In3AlN3P (P3m1) was studied in RPA@r2SCAN, where its formation energy equals -0.25 eV atom⁻¹. InGaAl4P2Sb4 (Cm) was studied in PBEsol+D3(BJ) (remark: doubtful), where its electron band mass equals 0.09 m₀. Ti3Ge5As (C2) was studied in r2SCAN+SOC, where its mean atomic volume equals 15.8 Å3/atom. Within B3LYP, ZnHg3Te4 (R3m) is found to have a calculated minimum direct band gap of 0.450 eV. Within MS2, RbNaAsH (P3m1) is found to have a calculated minimum direct band gap of 1.395 eV. Ti8CO (Fm-3m) was studied in PBEsol+DMFT, where its maximum PM-phase persistent d-shell moment equals 0.374 Bohr magnetons, its instantaneous d-shell moment (maximum over sites) equals 1.720 Bohr magnetons and its quasiparticle mass enhancement equals 1.285. Sc5GaN6 (P2/m) was studied in r²SCAN, where its mass density equals 4.692 g/cm3, its average nearest-neighbor distance equals 2.215 angstrom, its length of lattice vector a equals 5.490 angstrom, its cell length b equals 3.159 angstrom, its c-axis length equals 7.726 angstrom and its lattice parameter β (conventional cell) equals 90.68 degrees. Within r²SCAN, layered hexagonal MgMoN2 (+2% uniaxial strain along [0001]) is found to have a static k value of 15.5. Within r²SCAN, KLiZnTe2 (I-4m2) is found to have a mean atomic volume of 28.7 Å3/atom. Within MACE-MPA-0 (machine-learned potential), TaRuPtNi (Pmmm) is found to have a mean atomic volume of 14.4 Å3/atom. TlCdRhBr6 (P312) was studied in PBEsol (remark: without LO-TO splitting), where its highest-frequency Γ mode without LO–TO splitting equals 250 cm⁻¹. Within AM05, Co4GaAl2Sn (Pmmm) is found to have a N(E) within ~0.4 eV of EF of 0.591 states/eV per atom, a spin polarization around the Fermi energy of 11.59 % and a maximum spin magnetic moment on a single atom of 0.577 Bohr magnetons. MgNb2O6 (Amm2) was studied in PBEsol (remark: doubtful), where its electron band mass equals 1.62 m₀. HfTi2InB (P4/mmm) was studied in AM05, where its N(E) within ~0.2 eV of EF equals 0.675 states/eV per atom. Within r2SCANh, MgCuP (P4/nmm) is found to have a mean atomic volume of 14.9 Å3/atom. Within LDA, FeB-type HfSi is found to have a N(E) within ~0.2 eV of EF of 0.222 states/eV per atom. Within HSE06, Lu6SeS12 (R-3) (remark: doubtful) is found to have a N(E) within ~0.4 eV of EF of 0.056 states/eV per atom. Within r²SCAN, Hf3O (R-3c) is found to have a softest optical mode frequency at q = 0 (negative if unstable) of 93.99 cm⁻¹. Within PBEsol, Ag2ZnSiO4 (Pc) (+3% biaxial strain in the (001) plane) is found to have a calculated minimum direct band gap of 0.539 eV. Within PBEsol, VO3 (R-3m) is found to have a N(E) within ~0.4 eV of EF of 0.578 states/eV per atom, a spin polarization around the Fermi energy of -9.64 % and a maximum spin magnetic moment on a single atom of 0.101 Bohr magnetons. V2W2C3 (Imm2) was studied in PET-OMat-S (machine-learned potential) (remark: without LO-TO splitting), where its highest-frequency Γ mode without LO–TO splitting equals 768 cm⁻¹. Within HSE06, Ti2PtN (R-3m) is found to have a mean atomic volume of 12.5 Å3/atom. Y2PdAuAl4 (Amm2) was studied in OFR2 (remark: doubtful: it includes the strain energy of another functional's geometry), where its formation energy equals -0.78 eV atom⁻¹. Ti2Rh (I4/mmm) was studied in HSE06, where its calculated E_gap equals 0.00 eV. In the lab, Ti2Rh (phase not stated) shows a band gap of 0 eV (a metal, no gap).